DFT results

crystal  case  method  remark  shortest bond length Pt-Pt [Å]  longest bond length Pt-Pt [Å]  bond length Pt-Ge (to the adsorbate) [Å]
bare (111)-oriented platinum surface  surface Pt atom (bonded to 9 Pt, and to Ge of the adsorbate; 0.1 Å above the adsorbate-free surface's top heavy atom) beside the adsorbed product of the step GeH4 → GeH3* + H*, coverage 0.94 per nm²  r2SCAN+rVV10  the program warned about the relaxation's electronic state; the product may have lower forms  2.76  2.86  2.41